{"compound": "4H-silicon carbide", "system": "Zn_i defect, polytype 4H, charge state 0, defect conc. 1E20/cm³, directional avg.", "method": "HSE06 (partly with r2SCAN force constants) + T-matrix and Boltzmann transport", "remark": "the same calculation in r2SCAN missed its lab check; from a small supercell, whose images affect the defect strongly", "lattice thermal conductivity at 300 K (free paths limited by boundaries to 20 nm) [W/(m K)]": 24.6, "lattice thermal conductivity at 300 K (free paths limited by boundaries to 100 nm) [W/(m K)]": 50.3, "lattice thermal conductivity at 300 K (free paths limited by boundaries to 1000 nm) [W/(m K)]": 80.8}
{"compound": "indium gallium zinc oxide", "space_group": "R3m", "system": "Ce_Zn defect, orientationally averaged, ordered configuration, 1×10²⁰ cm⁻³ defects in the +2 charge state, without scattering by free carriers", "method": "PBEsol (partly with r2SCAN force constants) + T-matrix and Boltzmann transport", "remark": "the same calculation in r2SCAN missed its lab check on dopants that give free carriers; the defect's scattering is probably a little low; the real, disordered material conducts heat much less well", "lattice thermal conductivity at 300 K (free paths limited by boundaries to 20 nm) [W/(m K)]": 4.39, "lattice thermal conductivity at 300 K (free paths limited by boundaries to 100 nm) [W/(m K)]": 6.55, "lattice thermal conductivity at 300 K (free paths limited by boundaries to 1000 nm) [W/(m K)]": 9.39}